{"formula": "Zn9O8(OH)F", "sg": "Pnma", "xc": "HSE06+D3", "calculated least direct gap [eV]": 2.71, "density [g/cm³]": 5.60, "energy above competing phases [meV/atom]": 9}